Calculated properties

adsorbate-free Ru(0001) versus β-phase Si3N4(0001) with coverages of 6.0 OH nm⁻² and 6.0 NH nm⁻², initial uptake of (ethylcyclopentadienyl)(pyrrolyl)ruthenium with no inhibitor, precursor at 10 Pa; transition-state theory on r2SCAN+rVV10 (no better than guessing on published processes) (remark: this method missed its lab check on sticking probabilities; first steps on ideal surfaces, not a film's selectivity; the slab has a lower form; this approach missed its lab check on selectivity; uptake on Ru(0001) may be too high); log10 of the uptake rate on Ru(0001) over that on hydroxylated Si3N4 (150 °C): 11.8; log10 of the uptake rate on Ru(0001) over that on hydroxylated Si3N4 (250 °C): 9.6; log10 of the uptake rate on Ru(0001) over that on hydroxylated Si3N4 (350 °C): 8.1